First-principles data

Task: estimate the r2SCAN+D3(BJ) result for a freestanding sheet of SbSe2 (space group P-3m1, #164) (layer number N = 1).
Answer: mean distance to the closest neighbouring atom 2.767 Å, thickness t measured between outermost atomic centres 3.304 Å and lattice parameter along the a axis 3.843 Å

Q: What does MACE-MPA-0 (machine-learned potential) give for a neutral Nb-on-Hf antisite defect (site 2 of 2) in NbHf5N6 (space group R32, #155) (48 atoms per supercell, pure elements as reference)?
A: The formation energy E_f is 1.31 eV.

Task: estimate the PET-MAD-S 1.6+D3(BJ) (machine-learned potential) result for the TiSe2 (001) surface (space group Fd-3m, #227) (12.6 Å thick film).
Answer: surface energy σ 0.65 J m⁻²

Q: What does r2SCAN+D3(BJ) give for Se-site Br (site 2 of 5) in Pt5SSe5Te4 (space group P3m1, #156) (1 out of 15)?
A: The density of electronic states g(E) within roughly 0.4 eV on either side of the Fermi level is 0.325 states/eV per atom.